First-principles data

| Compound | Case | Method | Remark | Adsorption energy before reaction (negative if bound) [eV] | Reaction energy (from the separated reactants to the separated products) [eV] | Reaction energy (from the separated reactants to the separated products, at the best site found) [eV] | Reaction energy (from the separated reactants to the adsorbed products, before desorption) [eV] | Desorption energy of the gaseous product [eV] |
|---|---|---|---|---|---|---|---|---|
| non-crystalline SiO2 with 4.1 surface OH per nm² | reaction O-H* + AlCl3 → O-AlCl2* + HCl (first ligand exchange), 1.45 nm² cell | ωB97M-V//r²SCAN+rVV10 | not checked against measurements; one patch of a glass that a learned potential made | -1.83 | -0.94 | -1.35 | -1.22 | 0.27 |